First-principles data

Formula & Symmetry & System & Method & Remark & Substitutional energy [eV] \\
\hline
In$_{2}$GaSb$_{3}$ & #8 & Sn$_{\mathrm{Ga}}$ defect, 1/5 substitution & PBE+D3 & doubtful & 0.4 \\
cubic tin telluride & - & P$_{\mathrm{Te}}$ defect, 1/16 substitution & PET-MAD-S 1.6 (machine-learned potential) & - & 0.9 \\
TaWSe$_{2}$Te$_{2}$ & #156 & Bi$_{\mathrm{Se}}$ defect (next to 3 Ta), biaxial ε$_{∥}$ = +2% on (0001), doping level 1/8 & rev-vdW-DF2 & - & 2.2 \\
Ge2Si & Cm & P substituting for Si, 1 in 10 & PET-OMat-S (machine-learned potential) & - & 0.2 \\
β-silicon nitride & #176 & O$_{\mathrm{N}}$ defect (site 1 of 2), 1/16 substitution & DFT (PBEsol) & - & 1.1 \\
ordered Hf$_{0.25}$Zr$_{0.25}$Ti$_{0.5}$Se$_{2}$ & #10 & P$_{\mathrm{Se}}$ defect (site 3 of 4), 1/16 substitution & PET-OMat-S (machine-learned potential) & doubtful: it includes the strain energy of another functional's geometry & 1.8 \\
ordered GaTe$_{0.25}$Se$_{0.25}$S$_{0.5}$ & #156 & Al$_{\mathrm{Ga}}$ defect (site 4 of 4), 1/16 substitution & vdW-DF-cx & doubtful: it includes the strain energy of another functional's geometry & -0.6 \\
gallium(II) sulfide & #166 & Zn$_{\mathrm{Ga}}$ defect, biaxial ε$_{∥}$ = +2.4% on (0001), doping level 1/14 & PET-OMAD-S+D3(BJ) (machine-learned potential) & - & 0.4 \\
InGa$_{2}$N$_{3}$ & #156 & Cd$_{\mathrm{In}}$ defect (site 2 of 2), 1/6 substitution & DFT-LDA & doubtful: it includes the strain energy of another functional's geometry & 2.0 \\
ordered Cd$_{0.75}$Zn$_{0.25}$Te & #215 & Cl$_{\mathrm{Te}}$ defect, 1/16 substitution & DFT (PBE) & - & 0.3 \\
TiIr2NbO8 & Cmmm & N substituting for O (next to 2 Ir and 1 Ti), 1 in 16 & SevenNet-l3i5 (machine-learned potential) & - & 2.7 \\
Mg$_{2}$ZnO$_{3}$ & #10 & Al$_{\mathrm{Zn}}$ defect, 1/8 substitution & r2SCAN meta-GGA & - & -1.1 \\